Simulation summary

1. heavily beryllium-doped 4H-SiC (P6_3mc) with 1.56% carbon-site substitution (7.6×10²⁰ cm⁻³), periodic array of neutral dopants, site beside 4 Si (quasi-cubic), at the undoped r2SCAN lattice, site symmetry 3m: r²SCAN (remark: not checked against measurements; another form is close in energy, and other methods may prefer it) mean nearest-neighbor distance of Be 2.039 Å, shortest nearest-neighbor distance of Be 1.978 Å, longest nearest-neighbor distance of Be 2.060 Å, displacement of Be from the lattice site 0.07 Å, magnetic moment per dopant 2 μB, mean nearest-neighbor distance of the replaced atom in the undoped host 1.887 Å
2. α-cristobalite SiO2(101) with 4.9 F atoms per nm², etch step (*O)2SiF2 + Cl(g) → (*O)SiClF2 + *O• (Cl• breaking the Si-O back bond, from the Si side; once the site has reacted with 1 HF), simulation cell with a 1.63 nm² cross-section parallel to the surface: transition-state theory on RPBE//r²SCAN+rVV10 (remark: r2SCAN+rVV10 missed its lab check on barriers; semilocal DFT tends to lower or remove radicals' barriers; without the halogen atom's spin-orbit coupling) log10 of the rate of crossing the barrier in s⁻¹ (from the gas at 1 Torr, per free site, 25 °C) -16.1, log10 of the rate of crossing the barrier in s⁻¹ (from the gas at 1 Torr, per free site, 250 °C) -7.3, log10 of the rate of crossing the barrier in s⁻¹ (from the gas at 1 Torr, per free site, 600 °C) -2.5
3. the aqueous cleavage of the Si-O bond of Si(OH)2F-OSiH3 (a cluster model of SiO2) by HF, 1 further explicit water, etchant at 1 mol/L, an alternative to the lowest path found, associative path: PBE0-D3(BJ)/SMD//B3LYP-D4 (remark: this method missed its lab check; a structure keeps a stray imaginary mode) Gibbs energy barrier at 25 °C (largest rise from the reactants or any minimum reached first) 64.3 kJ/mol
4. hydroxylated m-HfO2(-111) slab with 2.3 singly coordinated and 2.3 bridge-bonded OH groups per nm² of surface, Cl atom (in Cl3Ge; bonded to Ge, and to Hf of the surface; one of 2 alike) of reacted GeCl4 (split into Cl3Ge (on Hf and O) and Cl (on Hf)), coverage 0.76 × 10¹⁴ cm⁻²: HSE06 ΔSCF on r²SCAN+rVV10 geometries (remark: not checked against measurements; other products may be lower) core-level Cl 2p3/2 binding-energy shift (relative to Cl bonded to Ge in gaseous GeCl4) -2.78 eV
5. titanium aluminide in P4/mmm, CuAu-type (L1₀), relaxed shear in the (001)[100] slip system: r²SCAN shear modulus (at small strain) 124 GPa
6. Ga at the (10-12)[1-210] symmetric tilt grain boundary in hcp Ru, one solute atom per 0.69 nm²: r²SCAN (remark: not checked against measurements) free-surface segregation energy from a substitutional site in bulk Ru (negative if bound) (solute at its most stable site on either fracture surface) -1.80 eV
7. Ti segregated to the Σ3 (112)[1-10] coherent twin STGB in body-centred cubic W, solute coverage 1.36 atoms/nm²: RPBE (remark: the same calculation in r2SCAN missed its lab check; the solute's site lies off the boundary plane) segregation energy from its most stable site in bulk W (negative if bound) (most stable site) 0.17 eV
8. amorphous In-Ga-Zn oxide (In:Ga:Zn = 3:2:1), In atom (neighbours O at 2.13, 2.17, 2.17 and 2.22 Å; H at 1.79 Å; nearest metal In at 3.25 Å; 1.79 Å from the defect) at an O vacancy holding one H (charge -1; as H on metal; the missing O was bonded to 2 In, 1 Ga and 1 Zn; nearest metals Ga at 2.1 Å, In at 2.1 Å, Zn at 2.5 Å, In at 2.5 Å and In at 3.6 Å): LAK on r²SCAN geometries (remark: such values missed their lab check, which had only other elements; a learned potential made the glass; metals trap two of the electrons, and in HSE06 such forms are almost never as stable as charge +1; includes a lasting rearrangement of the glass) quadrupole coupling C_Q of ¹¹⁵In 360 MHz, field-gradient asymmetry η 0.62
9. aqueous cleavage of the Si-Si bond of SiH(OH)-SiH2 in the ring SiH(OH)(SiH2)5 (a cluster model of amorphous silicon) by F⁻, 3 additional explicit water molecules, 1 M etchant, associative mechanism: LC-ωPBE-D3(BJ)/SMD//B3LYP-D4 (remark: this method missed its lab check) Gibbs energy of the reactant complex relative to the separated reactants (25 °C) 20.6 kJ/mol, Gibbs energy of the first transition state relative to the separated reactants (Si-F forms, 25 °C) 48.6 kJ/mol, Gibbs energy of the first intermediate relative to the separated reactants (adduct, 25 °C) 40.4 kJ/mol, Gibbs energy of the second intermediate relative to the separated reactants (with the bond broken and a new group on the center, 25 °C) 62.3 kJ/mol, Gibbs energy of the third transition state relative to the separated reactants (H transfer, 25 °C) 61.7 kJ/mol, Gibbs energy of the product complex relative to the separated reactants (25 °C) -35.1 kJ/mol
10. (0001) face of hexagonal-phase La2O3 after hydroxylation, with OH at an areal density of 10.0 nm⁻², Al atom (in C2H5Al; bonded to C, and to 3 O of the surface) of the adsorbed product of the step O-H* + O-AlEt2* → (O)2AlEt* + C2H6 (earlier: AlEt3 monomer binds at O-H and loses Et as C2H6), coverage 0.83 × 10¹⁴ cm⁻²: r²SCAN on r²SCAN+rVV10 geometries (remark: one of several forms of this termination; the surface is metastable, as it has a lower form; the product may have lower forms) Bader charge of Al (ground state) 2.40 e
11. alpha-Al2O3 in R-3c, Pd on Al's site, charge -1, spin 1, about C3 symmetry, nucleus: O with 4 Al at 1.85 to 1.99 Å, 4.77 Å from the atom with the most spin, mean of 3 alike: DD-PBE0 on HSE06 geometries isotropic ¹⁷O hyperfine coupling a -1.18 MHz, axial ¹⁷O hyperfine coupling b (A∥ = a + 2b) -0.43 MHz, quadrupole coupling eQVzz/h of ¹⁷O 2.80 MHz, net spin on the atom (in its Voronoi cell) 0.004 electrons
12. thermal Mo(EtBz)2/O2/H2 ALD of Mo on Mo(321), doses: 10 Pa for 2 s then 100 Pa for 10 s then 100 Pa for 10 s, with 5 s purges, PhEt: ethylbenzene: a mean-field microkinetic model on optB88-vdW//rev-vdW-DF2 (worse than guessing on published processes) (remark: this model missed its lab check; every site acts as a step edge in the model; the precursor already loosens a ligand as it lands; the model has no sink for the precursor's carbon, so any that stays limits growth; saturation is unsure, as dense layers rebuild the surface; unlimited, CVD-like growth from an endless supply of gas, with solid MoC favoured; the precursor alone deposits more if its residues can form a compound) net Mo growth per cycle (400 °C) 450 atoms/nm²
13. amorphous form of InGaZnO4, O vacancy holding one H (charge 0; as H on metal; the missing O was bonded to 1 Ga and 3 Zn; nearest metals Zn at 1.7 Å, Zn at 1.9 Å, Ga at 2.1 Å, Zn at 2.2 Å and In at 3.4 Å): r²SCAN (remark: not checked against measurements; a learned potential made the glass; it may ionize in a larger cell; this form is never the stable one in HSE06) standard deviation of the whole ESR pattern from In, Ga and H hyperfine splittings 23.2 mT, standard deviation of the whole ESR pattern from In, Ga and H hyperfine splittings (without the nucleus that adds most) 11.4 mT, participation ratio of the spin (as a share of a cell of about 170 atoms) 0.064
14. binding of the NO3⁻ anion to [Co(NO3)(H2O)5]²⁺ yielding [Co(NO3)2(H2O)4]⁺ + H2O in water, ligand, in any protonation state: nitrate: ωB97M-V/C-PCM//B3LYP-D4 with no outer waters (remark: the same calculation in ωB97M-V/SMD missed its lab check) log10 of the binding constant at 25 °C 8.5
15. wurtzite aluminum nitride in P63mc, Li_Al-Hf_Al pair, net charge +1, S = 1 spin state, roughly Cs-symmetric: r²SCAN on HSE06 geometries net spin on all the Al atoms 0.00 electrons, net spin on all the Hf atoms 0.00 electrons, net spin on all the Li atoms 0.08 electrons, net spin on all the N atoms 1.92 electrons
16. wurtzite CdS (P63mc) with Br on 1.39% of the S sites (2.8×10²⁰ cm⁻³), periodic array of neutral dopants, at the undoped r2SCAN+rVV10 lattice: r²SCAN (remark: not checked against measurements) mean linear lattice strain if the cell were freed 0.187 %, lattice strain along c if the cell were freed 0.247 %, lattice strain perpendicular to c if the cell were freed 0.156 %, linear lattice strain per dopant density 6.73 Å³, calculated change in the band gap from the dopants' lattice strain alone -0.015 eV